Computed values

* Si(110) with adsorbed H covering the rest of the surface, loss peak (mostly the antisymmetric C-H stretch of CH3 bonded to Si) in the infrared difference spectrum (after less before, reacting groups only, field normal to the surface, 20 cm-1 line width) of the step SiH2CH3* → SiH* + CH4(g) (at two bonded surface atoms (Si-SiH2CH3 and Si-H)), cell covering 1.3 square nanometres: r2SCAN+rVV10 (remark: the product may have lower forms) harmonic frequency ω 3115 1/cm
* amorphous SiO2 surface with 4.1 OH groups per nm², band of the O-H stretch of OH bonded to Si (2 modes per cell) at the reacting site before the step O-H* + Si(nPr)Cl3 → O-Si(nPr)Cl2* + HCl, cell covering 1.5 square nanometres: r2SCAN+rVV10 (remark: such values missed their lab check in r2SCAN+rVV10; one small patch, and a learned potential made the glass) intensity-weighted ⟨ν̃_harm⟩ 3842 1/cm, anharmonicity-corrected wavenumber (Morse model) 3657 1/cm, ν̃_harm with H replaced by ²H 2798 1/cm
* (10-10) surface of β-Si3N4 bearing 4.5 NH2 and 4.5 NH per square nanometer, band of the symmetric N-H stretch of hydrogen-bonded NH2 bonded to Si (6 modes per cell), cell covering 1.3 square nanometres: rev-vdW-DF2 (remark: such values missed their lab check in r2SCAN+rVV10) intensity-weighted ⟨ν̃_harm⟩ 3301 1/cm